Simulation summary

1. Ni_i in amorphous HfSiO<sub>4</sub>, E<sub>F</sub> at midgap: r2SCAN meta-GGA (remark: not checked against measurements; a learned potential made the glass) most stable charge state 1 e
2. an extra Mo atom in amorphous SrTiO3, Fermi level at mid-gap: DD-PBE0 on r2SCAN geometries (remark: not checked against measurements; a learned potential made the glass) most stable charge state 4 e
3. Sc interstitial in carbon-doped oxide (SiCOH) with CH3:Si = 2:3, E<sub>F</sub> at midgap: HSE06 on r2SCAN geometries (remark: not checked against measurements; the glass is a bond-switching model; a higher charge may be more stable) most stable charge state 1 e
4. Au_i in amorphous SiO<sub>2</sub>, E<sub>F</sub> at midgap: DD-PBE0 on r2SCAN geometries (remark: not checked against measurements; a learned potential made the glass) most stable charge state 1 e
5. Al_i in amorphous Ge<sub>2</sub>As<sub>3</sub>Se<sub>5</sub>, E<sub>F</sub> at midgap: PBEsol on r2SCAN geometries (remark: not checked against measurements; a learned potential made the glass; the guest binds to a flaw of the glass in some cells) most stable charge state 1 e
6. Be interstitial in carbon-doped oxide (SiCOH) with CH3:Si = 2:3, E<sub>F</sub> at midgap: DD-PBE0 on r2SCAN geometries (remark: not checked against measurements; the glass is a bond-switching model; no lower charge was tried) most stable charge state 2 e
7. GaAs (gallium arsenide) in F-43m, beryllium interstitial at the Ga-core 90-degree Shockley partial, Burgers vector 1/6⟨112⟩, line along ⟨110⟩, glide plane (111), core structure: glide set, with the double-period reconstruction, one defect per 16.0 Å of line: HSE06 on r2SCAN geometries (remark: not checked against measurements) equilibrium charge state q at the dislocation core for E<sub>F</sub> = E<sub>VBM</sub> + E<sub>g</sub>/2 2 e, most stable charge state in the bulk with the Fermi level at mid-gap 2 e, charge transition level ε(+2/0) in the bulk, relative to the VBM 0.76 eV
8. additional rhodium atom in an amorphous SiBCN matrix containing 8% hydrogen, E<sub>F</sub> at midgap: r2SCAN meta-GGA (remark: not checked against measurements; the glass is a bond-switching model; no lower charge was tried; the guest binds to a flaw of the glass in some cells; charge or spin leaves the guest in some cells; an electronic state is unsure) most stable charge state 1 e
9. SiC (silicon carbide) in F-43m, S_C substitutional defect at a 90° Shockley partial with C core, Burgers vector 1/6⟨112⟩, line along ⟨110⟩, glide plane (111), core structure: glide set, with the double-period reconstruction, one defect per 12.3 Å of line: HSE06 on r2SCAN geometries (remark: not checked against measurements) equilibrium charge state q at the dislocation core for E<sub>F</sub> = E<sub>VBM</sub> + E<sub>g</sub>/2 2 e, most stable charge state in the bulk with the Fermi level at mid-gap 2 e, (+2/+1) transition level above the bulk valence band maximum for the defect at the dislocation core 1.33 eV, (+1/0) transition level above the bulk valence band maximum for the defect at the dislocation core 1.90 eV
10. an extra Li atom in amorphous HfSiO4, Fermi level at mid-gap: r2SCAN+rVV10 on r2SCAN geometries (remark: not checked against measurements; a learned potential made the glass) most stable charge state 1 e
11. an extra Rh atom in amorphous Ge2As3Se5, Fermi level at mid-gap: DD-PBE0 on r2SCAN geometries (remark: not checked against measurements; a learned potential made the glass; no lower charge was tried; the guest binds to a flaw of the glass in some cells) most stable charge state -1 e
12. one Ni interstitial in organosilicate glass (SiCOH) with one CH3 per Si, E<sub>F</sub> at midgap: DD-PBE0 on r2SCAN geometries (remark: not checked against measurements; the glass is a bond-switching model; a higher charge may be more stable) most stable charge state 1 e